PBEsol run on Fr2KInH2F4 in I4/mmm finished: lowest zone-center optical phonon frequency (negative if imaginary) = 43.14 cm^-1, one-third of the trace of the high-frequency dielectric tensor = 2.708, long-wavelength index of refraction (isotropic average) = 1.646, birefringence n_∥ − n_⊥ relative to the optic axis = 0.025
HSE06 run on Pd2NiSi6 in P-3m1 finished: enthalpy of formation = -0.25 eV/atom